{"compound": "4H-tin disulfide", "method": "PBE+D3(BJ)", "hole mass (harmonic mean over directions) [m_e]": 0.770}